First-principles data

amorphous InGaZnO4 (cooled at 3 K/ps), O atom (bonded to 2 In and 1 Zn; 2.70 Å from the defect) at an O vacancy holding one H (charge -1; as H on metal; the missing O was bonded to 2 In and 1 Ga; nearest metals Ga at 1.7 Å, In at 1.8 Å, In at 2.2 Å, Ga at 3.3 Å and Zn at 3.5 Å) | LAK on r²SCAN geometries (remark: such values missed their lab check; a learned potential made the glass; it may ionize in a larger cell; metals trap two of the electrons, and in HSE06 such forms are almost never as stable as charge +1; the sign means little, as η is near 1) | quadrupole coupling C_Q of ¹⁷O -3.21 MHz